{"compound": "bond scission of adsorbed MoO(C6H6) that gives Mo(C6H6)* and O* on molybdenum (110)", "method": "RPBE//rev-vdW-DF2", "remark": "the saddle has no imaginary mode on a rigid slab; the barrier may be too low, as DFT didn't follow the whole path", "Ea from the adsorbed reactant [eV]": 0.80}